According to PBEsol, the (110) surface of Heusler FeCo2In in Fm-3m (4.2 Å film) has a work function φ of 4.61 eV.